Calculated properties

formula & symmetry & case & functional & result \\
\hline
IrCS$_{4}$ & P2$_{1}$/c, no. 14 & under uniaxial strain of +1.5% in the [100] direction & DFT (PBE) & density of states N(E) averaged over approximately E$_{F}$ ± 0.4 eV 0.138 states/eV per atom \\
WReO6 & Pmma & +3% uniaxial strain along [100], other dimensions held & r2SCAN meta-GGA & density of states N(E) averaged over approximately E$_{F}$ ± 0.4 eV 0.138 states/eV per atom \\
Co$_{4}$Hf$_{4}$Si$_{7}$ & I4/mmm, no. 139 & under uniaxial strain of -1% in the [001] direction & DFT (PBEsol) & density of states N(E) averaged over approximately E$_{F}$ ± 0.4 eV 0.431 states/eV per atom; strain energy E$_{s}$ 1.533 meV/atom; σ$_{uniaxial}$ (tensile > 0) -3.661 GPa \\
Ba$_{3}$Mg$_{2}$Hf$_{3}$As$_{10}$ & Amm2, no. 38 & at the lattice parameters of Ba$_{3}$Mg$_{2}$Hf$_{3}$Sb$_{10}$ & r2SCAN+rVV10 & density of states N(E) averaged over approximately E$_{F}$ ± 0.4 eV 0.355 states/eV per atom \\
IrNi$_{2}$Cu & Pmmm, no. 47 & - & SCAN & density of states N(E) averaged over approximately E$_{F}$ ± 0.4 eV 1.172 states/eV per atom; spin polarisation near the Fermi level -14.70 %; maximum spin magnetic moment on a single atom 0.421 Bohr magnetons \\
ZrNbCN & P4mm, no. 99 & +3% axial strain along [001] at fixed cross-section & DFT (PBE) & density of states N(E) averaged over approximately E$_{F}$ ± 0.4 eV 0.396 states/eV per atom; σ$_{uniaxial}$ (tensile > 0) 13.59 GPa \\
Mn$_{3}$Ni$_{9}$Ga$_{4}$ & P4/mmm, no. 123 & +1.6% isotropic strain within the (001) plane & DFT (PBE) & density of states N(E) averaged over approximately E$_{F}$ ± 0.4 eV 0.632 states/eV per atom; spin polarisation near the Fermi level -20.54 %; maximum spin magnetic moment on a single atom 3.415 Bohr magnetons; strain energy E$_{s}$ 2.209 meV/atom; average in-plane stress (σ$_{xx}$ + σ$_{yy}$)/2 (tensile > 0) 1.541 GPa \\
Fe3Co4PtPd4 & Pmm2 & -0.75% biaxial strain in the (010) plane & vdW-DF2 & density of states N(E) averaged over approximately E$_{F}$ ± 0.4 eV 0.788 states/eV per atom; spin polarisation near the Fermi level -59.97 %; maximum spin magnetic moment on a single atom 2.929 Bohr magnetons \\